DFT results

r²SCAN ΔSCF on r²SCAN+rVV10 geometries gives a surface O atom (bonded to Si, and to Si of the adsorbate; 0.3 Å below the adsorbate-free surface's top heavy atom) beside the adsorbed product of the step O-H* + SiMe3Cl → O-SiMe3* + HCl on OH-terminated α-cristobalite SiO₂(101) bearing 4.9 single Si–OH groups per square nanometer (surface coverage 0.61 nm⁻²) (remark: its lab check passed, but had no case like this; the product may have lower forms) an O 1s BE (vs. E_vac of the adsorbate-free surface, one-point calibration to experiment) of 537.41 eV, an O 1s CLS relative to the substrate component of -0.56 eV, an O 1s core-level shift excluding final-state screening, relative to the same line of the substrate of -0.42 eV and a screening component of the substrate-referenced oxygen 1s binding-energy shift of -0.14 eV.
r²SCAN ΔSCF on r²SCAN+rVV10 geometries predicts that a surface O atom (bonded to Hf, and to Mo of the adsorbate; 2.2 Å below the adsorbate-free surface's top heavy atom) beside reacted MoO2Cl2 (split into ClMoO2 (on Hf and O) and Cl (on Hf)) on amorphous HfO₂ bearing 6.7 fluorine atoms per square nanometer (surface coverage 0.84 nm⁻²) (remark: its lab check passed, but had no case like this; one small patch, and a learned potential made the glass; the surface is metastable, as it has a lower form; other products may be lower) has an O 1s BE (vs. E_vac of the adsorbate-free surface, one-point calibration to experiment) of 537.18 eV, an O 1s CLS relative to the substrate component of 1.55 eV, an O 1s core-level shift excluding final-state screening, relative to the same line of the substrate of 1.72 eV and a screening component of the substrate-referenced oxygen 1s binding-energy shift of -0.17 eV.
HSE06 ΔSCF on r²SCAN+rVV10 geometries predicts that a surface O atom (bonded to Al, and to B of the adsorbate; 0.3 Å above the adsorbate-free surface's top heavy atom) beside the adsorbed product of the step O-H* + BCl3 → O-BCl2* + HCl on hydroxylated α-Al2O3(0001), with 15.3 bridging OH per nm² (coverage 0.73 per nm²) (remark: its lab check passed, but had no case like this; the product may have lower forms) has an O 1s BE (vs. E_vac of the adsorbate-free surface, one-point calibration to experiment) of 536.09 eV and an O 1s CLS relative to the substrate component of 1.94 eV.